Simulation summary

## ScPtCo2 in P4/mmm, spins up-up-down-down
HSE06 results
calculated electronic band gap: 0.0 eV

## NiCaO2 in P4/mmm
HSE06 results
remark: doubtful
calculated electronic band gap: 1.6 eV

## AgPS in Pnma
HSE06 results
calculated electronic band gap: 0.9 eV

## Al2PdCaGe in I4mm
HSE06 results
calculated electronic band gap: 0.0 eV

## Ba3SiBr2 in Immm
r²SCAN results
remark: doubtful: the gap is so narrow that the bands may be crossed or inverted
calculated electronic band gap: 0.1 eV

## GaSF in Amm2
HSE06+D3 results
calculated electronic band gap: 3.4 eV

## Ga2Cu2STe3 in Pc, P1-ordered, unlike-pair fraction 42%
HSE06 results
calculated electronic band gap: 1.0 eV

## Sr4Ba2N3H3 in C2/m, biaxial ε_∥ = +1%, (010) plane
vdW-DF2 results
calculated electronic band gap: 1.9 eV

## CrCs2ClBr5 in I4mm, +2.4% biaxial strain parallel to (001), zero out-of-plane strain
PBEsol+DMFT results
calculated electronic band gap: 0.0 eV

## L12 MnPt3 in Pm-3m, spins tetrahedral
AM05 results
calculated electronic band gap: 0.0 eV

## AuSbSe in C2/m, at 6 gigapascals
r2SCAN+D4 results
calculated electronic band gap: 0.0 eV

## Ti2CN in P3m1
LDA results
calculated electronic band gap: 0.0 eV